Ga<sub>7</sub>P<sub>6</sub>Sb (Cm) was studied in DFT-r2SCAN, where its avg. NN distance at the Ga site (4 neighbors) equals 2.403 Å.